Calculated properties

Crystal & System & Theory & Remark & ¹⁷O quadrupolar coupling constant C_Q [MHz] \\
\hline
a-InGaZnO$_4$ (cooling rate 270 K/ps) & O atom (bonded to 1 Ga and 3 Zn; 2.97 Å from the defect) at interstitial H (charge -1; as H on metal; nearest metals Zn at 1.7 Å, In at 1.9 Å, Zn at 2.6 Å, Ga at 2.8 Å and Ga at 3.0 Å) & HSE06 on r2SCAN geometries & such values missed their lab check; a learned potential made the glass; usually not the lowest form at this charge & -3.82 \\
amorphous mixed oxide of indium, gallium and zinc in the atomic proportions 3:1:2 & O atom (bonded to 2 Ga and 1 Zn; 3.14 Å from the defect) at an O vacancy holding one H (charge -1; as H on metal; the missing O was bonded to 2 In and 1 Ga; nearest metals In at 2.0 Å, In at 2.3 Å, Ga at 2.4 Å, Ga at 3.0 Å and Zn at 3.5 Å) & LAK on r2SCAN geometries & such values missed their lab check; a learned potential made the glass; metals trap two of the electrons, and in HSE06 such forms are almost never as stable as charge +1 & 5.20 \\
amorphous mixed oxide of indium, gallium and zinc in the atomic proportions 4:2:3 & O atom (bonded to 2 In, 1 Ga and 1 Zn; 2.77 Å from the defect) at an O vacancy holding one H (charge -1; as H on metal; the missing O was bonded to 1 In, 1 Ga and 2 Zn; nearest metals Zn at 1.6 Å, In at 2.0 Å, In at 2.2 Å, Zn at 2.3 Å and Ga at 3.0 Å) & HSE06 on r2SCAN geometries & such values missed their lab check; a learned potential made the glass; it may ionize in a larger cell; metals trap two of the electrons, and in HSE06 such forms are almost never as stable as charge +1 & 2.06 \\